Calculated properties

model SiOCH: methylated a-SiO<sub>2</sub>, 2.8 Si-CH<sub>3</sub> nm⁻², 1.4 OH nm⁻², reaction O-[C4H12NSi]* + RuCp2 → O-Ru(C5H5)* + [C4H12NSi]C5H5 (RuCp2 = bis(cyclopentadienyl)ruthenium) at a full inhibitor layer of bis(dimethylamino)dimethylsilane (bound by SiMe2(NMe2)2 + H* → SiC4H12N* + C2H7N; 0.7 per nm²), 1.45 nm² surface unit cell, gas-phase pressure of 10 Pa by transition-state theory on rev-vdW-DF2//r2SCAN+rVV10 (remark: not checked against measurements; a higher saddle may lie on the way; one patch of a glass that a learned potential made; the slab may have a lower form; with estimated vibrations) → log10(net TOF / s⁻¹) at 150 °C, without competing reactions -35.7, log10(net TOF / s⁻¹) at 250 °C, without competing reactions -28.9, log10(net TOF / s⁻¹) at 350 °C, without competing reactions -24.3